V3Al4MgB4O16 (Pm, no. 6) / r²SCAN+U / density: 3.87 g cm⁻³ / signed distance to the hull of all other phases (positive above): 8 meV atom⁻¹